Simulation summary

CCSD(T)//ωB97X-D3(BJ) predicts that the gas-phase dissociative ionization e⁻ + AsH(NHMe)2 → As(NHMe)2 + H⁺ + 2 e⁻ (remark: not checked against measurements) has a thermochemical reaction threshold ΔE(0 K) of 16.57 eV.

PBE0-D3(BJ)//ωB97X-D3(BJ) predicts that the gas-phase DEA channel RuI(CO)2 + e⁻ → RuI(CO)⁻ + CO (remark: not checked against measurements) has a thermochemical reaction threshold ΔE(0 K) of -0.33 eV.

ωB97M-V//ωB97X-D3(BJ) gives the gas-phase dissociative electron attachment e⁻ + MoCl(PMe3)2 → Mo(PMe3)2 + Cl⁻ (remark: not checked against measurements) a thermochemical reaction threshold ΔE(0 K) of 1.30 eV.

B2GP-PLYP-D3(BJ)//ωB97X-D3(BJ) predicts that the gas-phase ion-pair formation e⁻ + IrCp(NCMe) → Ir(NCMe)⁺ + Cp⁻ + e⁻ (NCMe: acetonitrile) (remark: not checked against measurements) has a thermochemical reaction threshold ΔE(0 K) of 8.77 eV.